First-principles data

At the a collision-limit estimate on ωB97M(2)//PBE0-D3(BJ) level, the gas-phase reaction Ru(CO)4(thf) → Ru(CO)3(thf) + CO (thf: tetrahydrofuran) (remark: not checked against measurements) shows a log10 of an upper bound on the high-pressure rate constant in s⁻¹ (200 °C) of 6.1, a log10 of an upper bound on the high-pressure rate constant in s⁻¹ (300 °C) of 8.2 and a log10 of an upper bound on the high-pressure rate constant in s⁻¹ (400 °C) of 9.6.

At the a collision-limit estimate on CCSD(T)//PBE0-D3(BJ) level, the gas-phase reaction Ba(dmae)2 → Ba(dmae) + dmae (dmae: 2-dimethylaminoethoxo) (remark: not checked against measurements) shows a log10 of an upper bound on the high-pressure rate constant in s⁻¹ (200 °C) of -27.2, a log10 of an upper bound on the high-pressure rate constant in s⁻¹ (300 °C) of -18.7 and a log10 of an upper bound on the high-pressure rate constant in s⁻¹ (400 °C) of -12.8.

At the a collision-limit estimate on r2SCAN-D4//PBE0-D3(BJ) level, the gas-phase reaction WCl4 → WCl3 + Cl (remark: not checked against measurements) shows a log10 of an upper bound on the high-pressure rate constant in s⁻¹ (200 °C) of -25.5, a log10 of an upper bound on the high-pressure rate constant in s⁻¹ (300 °C) of -18.1 and a log10 of an upper bound on the high-pressure rate constant in s⁻¹ (400 °C) of -12.8.

At the a collision-limit estimate on PBE0-D3(BJ) level, the gas-phase reaction PtI4 → PtI3 + I (remark: not checked against measurements; a species has a lower, rearranged form) shows a log10 of an upper bound on the high-pressure rate constant in s⁻¹ (200 °C) of 0.9, a log10 of an upper bound on the high-pressure rate constant in s⁻¹ (300 °C) of 3.7 and a log10 of an upper bound on the high-pressure rate constant in s⁻¹ (400 °C) of 5.7.

At the a collision-limit estimate on PBE0-D3(BJ) level, the gas-phase reaction NiCl2(NHMe2) → NiCl2 + HNMe2 (remark: not checked against measurements) shows a log10 of an upper bound on the high-pressure rate constant in s⁻¹ (200 °C) of 2.1, a log10 of an upper bound on the high-pressure rate constant in s⁻¹ (300 °C) of 4.8 and a log10 of an upper bound on the high-pressure rate constant in s⁻¹ (400 °C) of 6.6.

According to a collision-limit estimate on r2SCAN-D4//PBE0-D3(BJ), the gas-phase reaction ZnH(iPr) → ZnH + iPr (remark: not checked against measurements) has a log10 of an upper bound on the high-pressure rate constant in s⁻¹ (200 °C) of -7.6, a log10 of an upper bound on the high-pressure rate constant in s⁻¹ (300 °C) of -3.1 and a log10 of an upper bound on the high-pressure rate constant in s⁻¹ (400 °C) of 0.0.

At the a collision-limit estimate on CCSD(T)//PBE0-D3(BJ) level, the gas-phase reaction Bi(iPr)3 → Bi(iPr)2 + iPr (remark: not checked against measurements) shows a log10 of an upper bound on the high-pressure rate constant in s⁻¹ (200 °C) of -1.0, a log10 of an upper bound on the high-pressure rate constant in s⁻¹ (300 °C) of 2.7 and a log10 of an upper bound on the high-pressure rate constant in s⁻¹ (400 °C) of 5.3.

At the a collision-limit estimate on CCSD(T)//PBE0-D3(BJ) level, the gas-phase reaction HfCp(OH)3 → HfCp(OH)2 + OH (remark: not checked against measurements) shows a log10 of an upper bound on the high-pressure rate constant in s⁻¹ (200 °C) of -39.8, a log10 of an upper bound on the high-pressure rate constant in s⁻¹ (300 °C) of -29.9 and a log10 of an upper bound on the high-pressure rate constant in s⁻¹ (400 °C) of -23.0.

At the a collision-limit estimate on ωB97M-V//PBE0-D3(BJ) level, the gas-phase reaction AlMe2(nBu) → AlMe2 + nBu (remark: not checked against measurements) shows a log10 of an upper bound on the high-pressure rate constant in s⁻¹ (200 °C) of -17.5, a log10 of an upper bound on the high-pressure rate constant in s⁻¹ (300 °C) of -10.9 and a log10 of an upper bound on the high-pressure rate constant in s⁻¹ (400 °C) of -6.3.

According to a collision-limit estimate on CCSD(T)//PBE0-D3(BJ), the gas-phase reaction HfCl3(NCO) → HfCl3 + NCO (remark: not checked against measurements) has a log10 of an upper bound on the high-pressure rate constant in s⁻¹ (200 °C) of -38.8, a log10 of an upper bound on the high-pressure rate constant in s⁻¹ (300 °C) of -28.9 and a log10 of an upper bound on the high-pressure rate constant in s⁻¹ (400 °C) of -21.8.

According to a collision-limit estimate on ωB97M(2)//PBE0-D3(BJ), the gas-phase reaction WF6(PMe3) → WF6 + PMe3 (remark: not checked against measurements) has a log10 of an upper bound on the high-pressure rate constant in s⁻¹ (200 °C) of 11.0, a log10 of an upper bound on the high-pressure rate constant in s⁻¹ (300 °C) of 12.1 and a log10 of an upper bound on the high-pressure rate constant in s⁻¹ (400 °C) of 12.9.

At the a collision-limit estimate on PBE0-D3(BJ) level, the gas-phase reaction HfCp(OMe)3 → HfCp(OMe)2 + OMe (remark: not checked against measurements) shows a log10 of an upper bound on the high-pressure rate constant in s⁻¹ (200 °C) of -29.8, a log10 of an upper bound on the high-pressure rate constant in s⁻¹ (300 °C) of -21.2 and a log10 of an upper bound on the high-pressure rate constant in s⁻¹ (400 °C) of -15.2.

According to a collision-limit estimate on CCSD(T)//PBE0-D3(BJ), the gas-phase reaction [Pb(OEt)2]2 → 2 Pb(OEt)2 (remark: not checked against measurements) has a log10 of an upper bound on the high-pressure rate constant in s⁻¹ (200 °C) of 0.0, a log10 of an upper bound on the high-pressure rate constant in s⁻¹ (300 °C) of 3.4 and a log10 of an upper bound on the high-pressure rate constant in s⁻¹ (400 °C) of 5.8.

At the a collision-limit estimate on CCSD(T)//PBE0-D3(BJ) level, the gas-phase reaction ZrCl4 → ZrCl3 + Cl (remark: not checked against measurements) shows a log10 of an upper bound on the high-pressure rate constant in s⁻¹ (200 °C) of -34.5, a log10 of an upper bound on the high-pressure rate constant in s⁻¹ (300 °C) of -25.5 and a log10 of an upper bound on the high-pressure rate constant in s⁻¹ (400 °C) of -19.1.

According to a collision-limit estimate on CCSD(T)//PBE0-D3(BJ), the gas-phase reaction ScEt3 → ScEt2 + Et (remark: not checked against measurements) has a log10 of an upper bound on the high-pressure rate constant in s⁻¹ (200 °C) of -13.6, a log10 of an upper bound on the high-pressure rate constant in s⁻¹ (300 °C) of -7.8 and a log10 of an upper bound on the high-pressure rate constant in s⁻¹ (400 °C) of -3.8.

At the a collision-limit estimate on ωB97M-V//PBE0-D3(BJ) level, the gas-phase reaction ZnMe(OAc) → ZnMe + OAc (remark: not checked against measurements) shows a log10 of an upper bound on the high-pressure rate constant in s⁻¹ (200 °C) of -31.4, a log10 of an upper bound on the high-pressure rate constant in s⁻¹ (300 °C) of -22.8 and a log10 of an upper bound on the high-pressure rate constant in s⁻¹ (400 °C) of -16.7.